Calculations on tin-site gallium (Ga_Sn) in ilmenite-type calcium metastannate (25% Ga-doped) with rev-vdW-DF2 yield a net spin magnetization integrated over the cell of 0.997 μ_B and a largest on-site spin moment of 0.147 μ_B.
With r2SCAN-L, we obtain for W substituting for Si in BaSi2 (P6/mmm) (1 in 24) (remark: doubtful: it includes the strain energy of another functional's geometry) a ΔE_sub of 1.4 eV.
Calculations on the (0 1 0) facet of orthorhombic CoGe₄La₂Pt (Amm2, no. 38) (thickness t = 4.3 Å) with PBEsol yield an average DOS within approximately ±0.2 eV of the Fermi level of 0.595 states/eV per atom.
Calculations on tellurium-site antimony (Sb_Te) in monoclinic Pt₃S₄Te₂ (C2/m, no. 12) (substitution level 1/6) with HSE06+D3(BJ) yield a theoretical HOMO-LUMO gap of 0.000 eV.
Calculations on the (1 1 0) facet of tetragonal InNbTi₂ (P4/mmm, no. 123) (thickness t = 4.7 Å) with r2SCAN yield a work function of 4.5 eV.
With PBEsol, we obtain for monoclinic LaSSe (Cm, no. 8) a theoretical energy gap of 1.2 eV.
Calculations on triclinic dimagnesium titanate (Mg₂TiO₄) (P1̄, no. 2) with AM05 yield a directionally averaged hole effective mass (harmonic mean) of 0.914 m_0.
With r2SCAN, we obtain for Cl substituting for N in SiN2 (Pa-3) (1 in 16) a ΔE_sub of 7.2 eV.
Calculations on CsCdAs (P4/nmm) with MS1 yield an electron effective mass m* of 0.22 m_0.
Calculations on the (0 1 0) facet of monoclinic Pb₅SSe₂Te₂ (C2/m, no. 12) (thickness t = 4.4 Å) with HSE06 (remark: doubtful: it includes the strain energy of another functional's geometry) yield a γ_surf of 0.2 J/m^2.
Calculations on tellurium-site antimony (Sb_Te) (site 2 of 3) in monoclinic Cd₃Mg₂Se₂Te₃ (Cm, no. 8) (substitution level 1/9) with r2SCAN (remark: doubtful) yield a ΔE_sub of 1.9 eV.
With r2SCAN+SOC, we obtain for the (001) surface of Y2Ge3 (Immm) (4.2 Å film) a work function of 2.6 eV.
With HSE12s, we obtain for the (10-10) surface of Cu5Si (P-62m) (15.2 Å film) (remark: doubtful: it includes the strain energy of another functional's geometry) a γ_surf of 1.3 J/m^2.
Calculations on strontium-site rhenium (Re_Sr) in infinite-layer CuO₂Sr (substitution level 1/8) with HSE06 (remark: doubtful) yield a net spin magnetization integrated over the cell of 3.762 μ_B.
With MACE-MPA-0 (machine-learned potential), we obtain for K2SrCd2O4 (C2/m) a B_0 of 43 GPa.
With r2SCAN, we obtain for tetragonal AlMo₄S₈ (I4̄m2, no. 119) a magnetization M of 0.1 μ_B/atom.